| Compound | Symmetry | System | Method | Remark | Result |
|---|---|---|---|---|---|
| monoclinic As1 Li1 S1 Se1 | Cm | - | GAM | - | median optical transition energy E$_{med}$ 1.678 eV |
| trigonal Ge2 Sb1 Sc1 Te5 | P3m1 | - | r2SCAN+rVV10 | - | orientationally averaged effective hole mass (harmonic average) 0.127 m₀ |
| Ni4Cu3 | I4/mmm | +0.75% biaxial strain in the (001) plane | PBEsol | - | volume 10.8 Å³/atom |
| monoclinic Au4 Ti1 | C2/m | - | LAK | - | near-Fermi-level density of states (DOS, window half-width ≈ 0.2 eV) 0.469 states/eV per atom |
| monoclinic F6 H1 Pd1 | C2/m | - | SG4 | doubtful: the average over energy may be far from the value at the Fermi level itself, and can even change the other way | near-Fermi-level density of states (DOS, window half-width ≈ 0.2 eV) 0.749 states/eV per atom |
| rhombohedral ordered Sn$_{0.5}$Ge$_{0.5}$Bi$_2$Se$_4$ | R3m | - | PBEsol | - | theoretical density 6.356 g/cm³; mean distance to the closest neighbouring atom 2.776 angstrom; unit-cell edge length a 8.504 angstrom; cell parameter along the c axis 20.76 angstrom; average distance from the Bi site to its first coordination shell 2.912 angstrom |
| cubic Ag1 O6 Sc1 Sr2 | Fm-3m | - | LDA | doubtful: it includes the strain energy of another functional's geometry | enthalpy of formation -2.33 eV atom⁻¹ |
| cubic Cu1 In1 Pd1 Zr1 | F-43m | - | mBEEF | - | near-Fermi-level density of states (DOS, window half-width ≈ 0.4 eV) 0.408 states/eV per atom |
| BeAg2SnTe4 | C2 | - | r2SCAN-L | doubtful: it includes the strain energy of another functional's geometry | configurational energy (I-42m ordering taken as zero) -36.38 meV/atom |
| trigonal Cs1 F6 K1 Se1 | P312 | - | r²SCAN | - | volume 22.4 Å³/atom |
| Ti2Se3 | R-3m | - | HISS | - | calculated band gap 0.00 eV |
| monoclinic Cl8 Hg2 K2 Pd1 | C2/m | - | PBEsol | - | calculated band gap 1.73 eV |
| hexagonal Ag1 Pt5 | P-62m | - | r²SCAN | - | stiffness matrix element C33 323.2 GPa; stiffness matrix element C44 33.67 GPa; VRH Poisson's ratio 0.399; polycrystalline P-wave velocity 3.867 km s⁻¹; S-wave velocity of the polycrystalline material 1.587 km s⁻¹; Debye temperature from elastic constants 213.8 K |
| tetragonal Cu6 Fe2 S8 Sn1 | P-4m2 | (001) plane strained biaxially by +3% | PBEsol+DMFT | not the ground state | maximum PM-phase persistent d-shell moment 2.779 μ_B; largest instantaneous d-shell magnetic moment 2.965 μ_B |
| rhombohedral B1 Sb1 Se1 | R-3m | (0001) plane strained biaxially by +1.5% | rVV10 | - | volume 20.3 Å³/atom |
| monoclinic C$_{12}$H$_6$N$_2$O$_2$S | P2$_1$/c | - | LDA | doubtful: the result may have an error that comes from the set-up or the analysis | orientationally averaged effective hole mass (harmonic average) 4.081 m₀ |